Simulation summary

compound & space group & theory & density of states at the Fermi level [per eV per atom] \\
\hline
LaZnSn2 & P4/nmm & r²SCAN & 0.42 \\
Gd$_{2}$MgGe$_{2}$ & P4/mbm & r²SCAN & 0.21 \\
beta-Ti$_{2}$Se & - & r²SCAN & 0.70 \\
Y$_{2}$PdGa$_{6}$ & P$\bar{3}$m1 & r²SCAN & 0.38 \\
ordered Mg$_{0.5}$Zn$_{0.5}$Pd & P4/mmm & r²SCAN & 0.22 \\
La3RhBi & Cmcm & r2SCAN+rVV10 & 0.88 \\
EuAgScS$_{3}$ & C2/m & r²SCAN & 0.25 \\
B2 osmium monosilicide & - & r²SCAN & 0.13 \\
La2Rh4GaSi3 & P-4m2 & r²SCAN & 0.61 \\
La$_{2}$IrZn & P2$_{1}$/m & r²SCAN & 0.84 \\
Pr$_{2}$Pt$_{3}$Si$_{5}$ & Ibam & r²SCAN & 0.22 \\
Mo$_{4}$SnGeC$_{2}$ & P$\bar{6}$m2 & r²SCAN & 0.56 \\
Ni$_{9}$AlSn$_{2}$ & P4/mmm & r²SCAN & 0.50 \\
CsCl-type HfRh & - & r²SCAN & 0.86 \\
LiIrGe & P4/nmm & r²SCAN & 0.21 \\
Y$_{6}$CuSe$_{3}$S$_{2}$ & C2/m & r²SCAN & 0.35 \\
Ta$_{2}$NiRh & P4mm & r²SCAN & 0.47 \\
dihafnium nitride & P4$_{2}$/mnm & r²SCAN & 0.40 \\
Co$_{2}$Ni$_{6}$Cu$_{3}$ & R$\bar{3}$m & r²SCAN & 0.77 \\
ScPdSn & P-62m & r²SCAN & 0.28 \\
Nb$_{4}$FeGe$_{3}$ & I4/mcm & r²SCAN & 0.45 \\
Ag$_{3}$ZnAl$_{2}$ & Imma & r²SCAN & 0.28 \\
Ca$_{5}$PdAu$_{2}$ & Pbam & r²SCAN & 0.51 \\
ScRhSn$_{4}$ & I4/mcm & r²SCAN & 0.36 \\